Simulation summary

Crystal	Symmetry	Case	experimental value	Functional	Remark	Theoretical Eg [eV]
SrCaIr2Fe2Si4	C222	-	-	r²SCAN+rVV10	-	0.0
SrPtGe3	I4mm	-	band gap = 0 eV (BaNiSn3 type, a metal, no gap)	LDA	-	0.0
In2ZnCl4	C2/m	-	-	r²SCAN+rVV10	-	2.5
Na2ZnSiS4	I-4	on the lattice of Na2ZnSiSe4	-	HSE06	-	3.7
NaHS	I4/m	-	-	HSE06	-	3.9
Ta3N5	Cmcm	+2.25% biaxial strain in the (010) plane	-	HISS+SOC	-	2.6
Al4GaInPd4	C2/m	ε = -3% along [001], all other strain components zero	-	HISS	-	0.0
NbScP2	R-3m	-	-	PBEsol	-	0.0
Al2In3P4Sb	Imm2	-	-	HSE06	-	1.1
ZrPtPb	F-43m	-	-	PBE0	-	1.7
NiBaPF	P4/nmm	+1.6% biaxial strain in (001), no Poisson relaxation	-	HISS	-	0.0
SnCaBa2Te4	P2/m	in the Sr2CaSnTe4 lattice	-	HSE06	-	1.6
In2GaAlSbP3	Pm	-	-	HSE06	-	1.1
AlScO3	P21/m	-	-	RS-DDH	-	7.2
HgZnSeTe	P3m1	-	-	PBEsol0+SOC	doubtful: the cell isn't fully relaxed	0.5
ScCoSi	P4/nmm	-	-	optB88-vdW+U	-	0.0
Ge2Si	P3m1	(0001) in-plane biaxial strain of -2.25%	-	HSEsol	-	0.8
AlRhCo2	P4/mmm	-	-	HISS	-	0.0
Ta2VNb	Fm-3m	-	-	HSE06	-	0.0
ordered Ge0.25Sn0.75O2	Pmmm	-	-	PBE0	-	3.4
Y2Ni2Ga	Immm	-	-	MVS	-	0.0
Ca4AsS2Cl	I4/mmm	-	-	HSE06	-	2.2
TaTi2S5Se	P3m1	at a pressure of 1.5 GPa	-	r²SCAN+rVV10	-	0.0
AlAuLiCa	Cmc2_1	-	-	HSE06	-	0.0